theta-Al2O3 (C2/m), Mg on Al's site next to Mg on Al's site, in its lowest form at each charge by HSEsol (remark: the supercell may bias an open shell's anisotropy; not checked against measurements) -> slope of the formation energy with tensile biaxial strain in the (001) plane (charge +1, Fermi level at the valence band top) -362 meV/%, slope of the formation energy with tensile strain under uniaxial stress along [100] (charge +1, Fermi level at the valence band top) -145 meV/%
β-gallia, Li–Zr defect pair (Li(Ga)–Zr(Ga)), charge-state-specific ground-state geometry by DD-r²SCAN (remark: the supercell may bias an open shell's anisotropy; not checked against measurements) -> slope of the formation energy with tensile biaxial strain in the (001) plane (charge 0) -199 meV/%, slope of the formation energy with tensile strain under uniaxial stress along [100] (charge 0) -64 meV/%
rhombohedral perovskite lanthanum aluminum oxide, N–vacancy defect pair (N(O)–V(Al)), charge-state-specific ground-state geometry by hybrid DFT (HSE06) (remark: rough, as the host's stress is far from linear; the supercell may bias an open shell's anisotropy; not checked against measurements) -> slope of the formation energy with tensile biaxial strain in the (001) plane (charge +1, Fermi level at the valence band top) -129 meV/%, slope of the formation energy with tensile strain under uniaxial stress along [100] (charge +1, Fermi level at the valence band top, minimum over orientations) -98 meV/%, slope of the formation energy with tensile strain under uniaxial stress along [100] (charge +1, Fermi level at the valence band top, maximum over orientations) 15 meV/%
monoclinic zirconium oxide, Ti–Y defect pair (Ti(Zr)–Y(Zr)), charge-state-specific ground-state geometry by hybrid DFT (HSE06) (remark: the pair may not be bound; the supercell may bias an open shell's anisotropy; not checked against measurements) -> slope of the formation energy with tensile biaxial strain in the (001) plane (charge -2, Fermi level at the valence band top) -142 meV/%, slope of the formation energy with tensile strain under uniaxial stress along [100] (charge -2, Fermi level at the valence band top) -93 meV/%
B1 magnesia, vanadium-for-Mg substitution, charge-state-specific ground-state geometry by DD-r²SCAN (remark: the supercell may bias an open shell's anisotropy; not checked against measurements) -> slope of the formation energy with tensile biaxial strain in the (001) plane (charge +2, Fermi level at the valence band top, minimum over orientations) -37 meV/%, slope of the formation energy with tensile biaxial strain in the (001) plane (charge +2, Fermi level at the valence band top, maximum over orientations) -20 meV/%, slope of the formation energy with tensile strain under uniaxial stress along [110] (charge +2, Fermi level at the valence band top, minimum over orientations) -17 meV/%, slope of the formation energy with tensile strain under uniaxial stress along [110] (charge +2, Fermi level at the valence band top, maximum over orientations) -10 meV/%
disilicon dinitride oxide (Cmc2_1), F–P defect pair (F(O)–P(Si)), charge-state-specific ground-state geometry by hybrid DFT (HSE06) (remark: the supercell may bias an open shell's anisotropy; not checked against measurements) -> slope of the formation energy with tensile biaxial strain in the (001) plane (charge +1, Fermi level at the valence band top) -84 meV/%, slope of the formation energy with tensile strain under uniaxial stress along [100] (charge +1, Fermi level at the valence band top) -15 meV/%
monoclinic HfO2 (P21/c), Sc on Hf's site next to interstitial Cu, in its lowest form at each charge by DD-r²SCAN (remark: the supercell may bias an open shell's anisotropy; not checked against measurements) -> slope of the formation energy with tensile biaxial strain in the (001) plane (charge +1, Fermi level at the valence band top) -102 meV/%, slope of the formation energy with tensile strain under uniaxial stress along [100] (charge +1, Fermi level at the valence band top) -53 meV/%
β-silicon nitride, Hf–Si defect pair (Hf(Si)–Si(N)), charge-state-specific ground-state geometry by DFT (r2SCAN) (remark: the supercell may bias an open shell's anisotropy; not checked against measurements) -> slope of the formation energy with tensile biaxial strain in the (001) plane (charge -2, Fermi level at the valence band top) -397 meV/%, slope of the formation energy with tensile strain under uniaxial stress along [100] (charge -2, Fermi level at the valence band top, minimum over orientations) -197 meV/%, slope of the formation energy with tensile strain under uniaxial stress along [100] (charge -2, Fermi level at the valence band top, maximum over orientations) 25 meV/%
wurtzite ZnO (P63mc), Sn on Zn's site next to a vacancy of Zn, in its lowest form at each charge by hybrid DFT (HSE06) (remark: not checked against measurements) -> slope of the formation energy with tensile biaxial strain in the (001) plane (charge 0) -183 meV/%, slope of the formation energy with tensile strain under uniaxial stress along [100] (charge 0, minimum over orientations) -56 meV/%, slope of the formation energy with tensile strain under uniaxial stress along [100] (charge 0, maximum over orientations) -49 meV/%
rutile germanium oxide, Pt-for-Ge substitution (Pt(Ge)), charge-state-specific ground-state geometry by hybrid DFT (HSE06) (remark: the supercell may bias an open shell's anisotropy; not checked against measurements) -> slope of the formation energy with tensile biaxial strain in the (001) plane (charge +1, Fermi level at the valence band top) -25 meV/%, slope of the formation energy with tensile strain under uniaxial stress along [100] (charge +1, Fermi level at the valence band top) -7 meV/%